Calculated properties

## In6P5As [P-4m2, no. 115], carbon dopant on a phosphorus site (CP) (site 2 of 3), 1 of 10 replaced
r2SCAN+SOC results
remark: doubtful: it includes the strain energy of another functional's geometry
ΔE_sub: 3.5 eV

## B-V2O5 [C2/c], Pt substituting for V, 12.5% Pt
DFT-r2SCAN results
unit cell dimension a: 12.05 angstrom
lattice constant b: 4.644 angstrom
length of lattice vector c: 5.278 angstrom
average bond length at the dopant site (3 nearest neighbors): 1.941 angstrom
ΔV_atom/V_atom: 0.912 %